First-principles data

We ran DFT (LDA) on the point defect Sb<sub>Te</sub> (site 2 of 2) in Ga<sub>2</sub>Ag<sub>2</sub>SeTe<sub>3</sub> (C2, No. 5) (1 in 12) (remark: doubtful: it includes the strain energy of another functional's geometry) and found that its substitution energy is 1.02 eV.